Calculated properties

Task: estimate the HSE result for Li2PdBr6 [P-31m].
Answer: calculated minimum direct band gap 2.14 eV and calculated band gap in the presence of spin-orbit coupling 1.91 eV

Q: What does r²SCAN give for orthorhombic Y3Ca3Si4 [Amm2, orthorhombic]?
A: The σ_abs/V for a small spherical nanoparticle in water at λ = 400–700 nm is 15 μm²/μm³ and the σ_abs/V for a small spherical nanoparticle in water at λ = 700–1350 nm is 5.0 μm²/μm³.

Task: estimate the r²SCAN result for CaFeAuP [P4/nmm].
Answer: orbital-resolved DOS at E_F for Ca 3d (eV⁻¹ per Ca atom) 0.28, orbital-resolved DOS at E_F for Fe 3d (eV⁻¹ per Fe atom) 0.62, orbital-resolved DOS at E_F for Au 5d (eV⁻¹ per Au atom) 0.049 and orbital-resolved DOS at E_F for P 3p (eV⁻¹ per P atom) 0.12

Q: What does r²SCAN give for monoclinic ZnCdO2 [Pc, monoclinic]?
A: The mean atoms-in-molecules (AIM) charge on Cd is 1.23 e, the mean atoms-in-molecules (AIM) charge on Zn is 1.27 e and the mean atoms-in-molecules (AIM) charge on O is -1.25 e.